Within r2SCAN+rVV10, a (111̄) slab of Cd₂AsCl₂ (space group P2₁/c) (remark: about 0.6 eV less on a face of like energy) is found to have a semilocal electron affinity of 4.15 eV and a semilocal ionisation energy of 5.58 eV.